Q: What does DFT-PBE give for a sheet of WSSe (biaxially strained in-plane by -1%)?
A: The lattice constant a is 3.218 Å and the thickness excluding van der Waals radii is 3.278 Å.

Task: estimate the DFT-PBE result for Fe3CoNi2 in C2/m.
Answer: lattice constant a 7.842 Å, unit-cell parameter b 3.612 Å, c-axis length 5.004 Å, density 8.415 g/cm^3, mean nearest-neighbour distance 2.495 Å and conventional unit cell angle β 106.8 deg

Q: What does DFT-PBE give for ordered Mg0.5Zn0.5SnO3 in R3?
A: The lattice constant a is 5.350 Å, the c-axis length is 14.30 Å, the density is 5.943 g/cm^3, the mean nearest-neighbour distance is 2.060 Å and the mean separation ⟨d⟩ between tin and its 6 closest neighbors is 2.109 Å.

Task: estimate the DFT (r2SCAN) result for ordered W0.6Mo0.4Si2 in Fmmm.
Answer: lattice constant a 4.540 Å, unit-cell parameter b 7.810 Å, c-axis length 22.69 Å, density 8.455 g/cm^3, mean nearest-neighbour distance 2.586 Å and minimum distance between any two atoms 2.573 Å